According to PBEsol, randomly distributed Ge_Si substitutional defects in moly disilicide (MoSi2) (No. 139) (c = 3.2/100 per lattice site, or 5% relative to Si sites only) has a typical distance from Ge to the nearest Ge of 5.15 Å, a typical distance from Ge to the nearest Mo of 2.63 Å, a typical distance from Ge to the nearest Si of 2.62 Å, a typical distance from Mo to the nearest Mo of 3.18 Å, a typical distance from Mo to the nearest Si of 2.59 Å and a typical distance from Si to the nearest Si of 2.58 Å.
At the PBEsol level, randomly placed Ge atoms on Si sites in NiSi2 (Fm-3m) (2.9 per 100 lattice sites, or 4% of the Si sites) shows a typical distance from Ge to the nearest Ge of 3.62 Å, a typical distance from Ge to the nearest Ni of 2.39 Å, a typical distance from Ge to the nearest Si of 2.71 Å, a typical distance from Ni to the nearest Ni of 3.78 Å, a typical distance from Ni to the nearest Si of 2.33 Å and a typical distance from Si to the nearest Si of 2.68 Å.
At the PBEsol level, randomly distributed Ge_Si substitutional defects in tungsten silicide (WSi2) (No. 139) (c = 5.8/100 per lattice site, or 9% relative to Si sites only) shows a typical distance from Ge to the nearest Ge of 3.03 Å, a typical distance from Ge to the nearest W of 2.62 Å, a typical distance from Ge to the nearest Si of 2.62 Å, a typical distance from W to the nearest W of 3.20 Å, a typical distance from W to the nearest Si of 2.59 Å and a typical distance from Si to the nearest Si of 2.59 Å.